According to PBEsol, BiS₂ (space group P1̄, No. 2) (remark: doubtful) has a static dielectric constant ε0 of 35.9.
According to HSE06, Mg3Cu2In (space group P4/mmm) (-0.75% biaxial strain in the (001) plane) has a cell volume per atom of 18.0 Å3/atom.
According to rVV10, LiTeO₃F (space group C2/m, No. 12) has a computed electronic band gap of 1.85 eV.
At the r2SCAN level, Ni₂CuAl₃ (space group Cmmm, No. 65) (at 5 GPa) (remark: without LO-TO splitting) shows a top zone-centre optical mode of 368 cm⁻¹.